DFT results

formula; system; theory; result
aqueous [Cu(H3SiO4)(OH)(H2O)3]; "square pyramidal, doublet, ligand bound by 1 O, protonated at O ×3; ligand, in any protonation state: silicate"; ωB97M-V/SMD//B3LYP-D4 with no outer waters; "Wiberg bond order from Cu to the ligand's O 0.26; Wiberg bond order from Cu to hydroxide 0.30; lowest Wiberg bond order from Cu to water 0.06; highest Wiberg bond order from Cu to water 0.15"
[Cu(NO3)(H2O)5]⁺ in aqueous solution; "octahedral, doublet, ligand bound by 1 O; ligand, in any protonation state: nitrate"; ωB97M-V/SMD//B3LYP-D4 with no outer waters; "Wiberg bond order from Cu to the ligand's O 0.19; lowest Wiberg bond order from Cu to water 0.07; highest Wiberg bond order from Cu to water 0.20"